4H-SiC (P63mc) with Be on 2.78% of the C sites (1.3×10²¹ cm⁻³), periodic array of neutral dopants, site beside 4 Si (quasi-cubic), at the undoped r2SCAN lattice, site symmetry 3m, no spin-orbit coupling by HSE06 on r2SCAN geometries (remark: not checked against measurements; another form is close in energy, and other methods may prefer it; the valence band edge is ill-defined) → computed mean energy of the lowest majority-spin impurity band in the gap (above the valence band edge) 0.05 eV, computed bottom of the lowest majority-spin impurity band in the gap (above the valence band edge) 0.03 eV, computed top of the lowest majority-spin impurity band in the gap (above the valence band edge) 0.33 eV, filling of the lowest majority-spin impurity band in the gap 100 %, share on Be of the lowest majority-spin impurity band in the gap 25 %, share on Be's neighbors of the lowest majority-spin impurity band in the gap 29 %
ZnO (P63mc) with Re on 2.78% of the Zn sites (1.2×10²¹ cm⁻³), periodic array of neutral dopants, at the undoped r2SCAN lattice, site symmetry 1, no spin-orbit coupling by TASK on r2SCAN geometries (remark: not checked against measurements; another form is close in energy, and other methods may prefer it) → computed mean energy of the lowest majority-spin impurity band in the gap (above the valence band edge) 0.27 eV, computed bottom of the lowest majority-spin impurity band in the gap (above the valence band edge) 0.25 eV, computed top of the lowest majority-spin impurity band in the gap (above the valence band edge) 0.29 eV, filling of the lowest majority-spin impurity band in the gap 100 %, share on Re of the lowest majority-spin impurity band in the gap 60 %, share on Re's neighbors of the lowest majority-spin impurity band in the gap 19 %
Te-doped AlN (P63mc, 6.25% of N sites substituted, 3.0×10²¹ cm⁻³), periodic dopants in the neutral charge state, lattice vectors of the r2SCAN-relaxed undoped host, spin-orbit effects omitted by r²SCAN (remark: not checked against measurements; the structure may be peculiar to so small a cell) → computed mean energy of the lowest majority-spin impurity band in the gap (above the valence band edge) 0.26 eV, computed bottom of the lowest majority-spin impurity band in the gap (above the valence band edge) -0.09 eV, computed top of the lowest majority-spin impurity band in the gap (above the valence band edge) 1.33 eV, filling of the lowest majority-spin impurity band in the gap 100 %, share on Te of the lowest majority-spin impurity band in the gap 43 %, share on Te's neighbors of the lowest majority-spin impurity band in the gap 8 %